Calculated properties

crystal	space group	case	method	result
monoclinic ordered In0.5Ga0.25Al0.25Sb0.25As0.75	Cm, #8	-3% uniaxial strain along [100]	DFT (PBEsol)	d_max from Al to its first coordination shell 2.542 Å; average strain perpendicular to the loading direction 0.808 %
monoclinic CoNiAl2	P2_1, #4	at 9 GPa	DFT (r2SCAN)	d_max from Al to its first coordination shell 2.826 Å; relative volume change -4.556 %
triclinic ordered AlTa0.5Nb0.5N2O	P1, #1	+1% biaxial strain in the (001) plane	DFT (PBE)	d_max from Al to its first coordination shell 1.916 Å; strain perpendicular to the (001) plane -1.046 %
orthorhombic GaAlAsBi	I2_12_12_1, #24	+2% biaxial strain in the (001) plane	DFT (r2SCAN)	d_max from Al to its first coordination shell 2.748 Å; strain perpendicular to the (001) plane -1.892 %